crystal & space group & system & functional & remark & E$_a$ for diffusion at constant c$_v$ [eV] \\
\hline
IrAl & Pm$\bar{3}$m & Au diffusion via vacancies, substituting for Al, as a complex with a vacant Al site & RPBE on r²SCAN geometries & the same calculation in r2SCAN missed its lab check; may not be converged with the cell's size & 2.36 \\
HfC & Fm$\bar{3}$m & Ag diffusion via vacancies, substituting for C, as a complex with a vacant C site & RPBE on r²SCAN geometries & the same calculation in r2SCAN missed its lab check & 3.41 \\
RuSi & Pm$\bar{3}$m & Zn diffusion via vacancies, substituting for Ru, as a complex with a vacant Ru site & optB86b-vdW on r²SCAN geometries & the same calculation in r2SCAN missed its lab check; an upper bound & 3.31 \\
CuAl$_2$ & I4/mcm & K diffusion via vacancies, substituting for Al, as a complex with a vacant Al site & optB86b-vdW on r²SCAN geometries & the same calculation in r2SCAN missed its lab check & 0.49 \\
AuAl$_2$ & Fm$\bar{3}$m & Ge diffusion via vacancies, substituting for Al, as a complex with a vacant Al site & RPBE on r²SCAN geometries & the same calculation in r2SCAN missed its lab check & 0.61 \\
OsAl & Pm$\bar{3}$m & Ca diffusion via vacancies, substituting for Os, as a complex with a vacant Os site & RPBE on r²SCAN geometries & the same calculation in r2SCAN missed its lab check; an upper bound & 2.33 \\
Pd$_2$Si & P$\bar{6}$2m & Ta diffusion via vacancies, substituting for Pd, as a complex with a vacant Pd site & RPBE on r²SCAN geometries & the same calculation in r2SCAN missed its lab check & 1.36 \\
ZrSi$_2$ & Cmcm & Al diffusion via vacancies, replacing Si, paired with a vacancy on the Si sublattice, axis lengths c < a < b & r²SCAN & this method missed its lab check & 1.43 \\